DFT results

compound  space group  system  theory  remark  transition level ε(3+/2+) measured from the VBM [eV]
rhombohedral lanthanum aluminate  R-3c, rhombohedral  vacancy–Si complex (V_O–Si_Al), in its lowest form at each charge  HSE06 hybrid DFT  the pair may not be bound; not checked against measurements  3.52